{"formula": "Ge dangling bond (backed by two Si and one Ge) with N in place of the Ge near the interface of SiO2 on relaxed Si0.25Ge0.75(001)", "case": "0.9 Å into the Si0.25Ge0.75 from interface 1", "xc": "HSE06", "remark": "one site in one model; one charge is only metastable; this method missed its lab check", "energy of the 0/-1 transition level relative to the valence-band edge of Si0.25Ge0.75 [eV]": 0.90, "energy of the 0/-2 transition level relative to the valence-band edge of Si0.25Ge0.75 [eV]": 0.86}